DFT results

Co3PtNi2 (P3m1)
functional: DFT (PBEsol)
formation energy: 0.06 eV/atom

Cs2CaI3Cl (Immm, #71)
functional: hybrid DFT (HSE06)
formation energy: -1.96 eV/atom

Ca2RuH6 (Fm-3m)
functional: DFT-LDA
formation energy: -0.78 eV/atom

Y3Si2 (P4/mbm, #127)
functional: hybrid DFT (HSE06)
formation energy: -0.81 eV/atom

TaV5C6 (C2/m, #12)
functional: r2SCAN+D3(BJ)
formation energy: -0.60 eV/atom

Ni2AsSe2 (P63/mmc, #194)
functional: rev-vdW-DF2
formation energy: -0.31 eV/atom

LaInPo2 (Amm2)
functional: hybrid DFT (HSE06)
formation energy: -1.10 eV/atom

W3Au (Fm-3m, #225)
functional: DFT (PBEsol)
formation energy: 0.55 eV/atom

VSnPt2Se8 (C2/m)
functional: BEEF-vdW
remark: doubtful: it includes the strain energy of another functional's geometry
formation energy: -0.37 eV/atom

TlSeO2F (P21/m, #11)
functional: SevenNet-0 (machine-learned potential)
formation energy: -1.17 eV/atom

Al2O3 (C2/c, #15)
functional: DFT (r2SCAN)
formation energy: -3.17 eV/atom
experiment: Al2O3 (corundum, R-3c): formation enthalpy = -1675.7 kJ/mol (single crystal, 298.15 K, combustion calorimetry)

Zr3S (I-4, #82)
functional: hybrid DFT (HSE06)
remark: doubtful: it includes the strain energy of another functional's geometry
formation energy: -0.88 eV/atom

UCoGe (Pnma, #62)
functional: BEEF-vdW
remark: doubtful: it includes the strain energy of another functional's geometry
formation energy: -0.36 eV/atom

SrRhAuGa2 (P4/nmm, #129)
functional: DFT (PBEsol)
formation energy: -0.65 eV/atom

Cs2RbMg12As9 (Cmmm, #65)
functional: hybrid DFT (HSE06)
formation energy: -0.78 eV/atom

AlIn2Sb3 (Imm2)
functional: DFT (PBEsol)
formation energy: 0.01 eV/atom

In2Ga3As4Sb (I-4m2)
functional: DFT (PBEsol)
formation energy: -0.19 eV/atom

ZrP2O6F2 (P-3m1), sheet, 1 layer
functional: rVV10
formation energy: -2.77 eV/atom

TiRu2NiAlSi (I4mm, #107)
functional: DFT-LDA
remark: doubtful: it includes the strain energy of another functional's geometry
formation energy: -0.68 eV/atom

HfZr2Ti2N5 (I4mm, #107)
functional: hybrid DFT (HSE06)
remark: doubtful: it includes the strain energy of another functional's geometry
formation energy: -1.77 eV/atom

Ti6Ga2O (Fm-3m, #225)
functional: hybrid DFT (HSE06)
remark: doubtful: it includes the strain energy of another functional's geometry
formation energy: -0.93 eV/atom

BeHg3Te4 (Amm2)
functional: PET-OMat-S (machine-learned potential)
formation energy: -0.16 eV/atom

Mo3CoNi2Si3 (Imm2)
functional: PET-OMat-S (machine-learned potential)
formation energy: 0.03 eV/atom

Nb2CrB2 (P4/mbm, #127)
functional: DFT (PBEsol)
formation energy: -0.69 eV/atom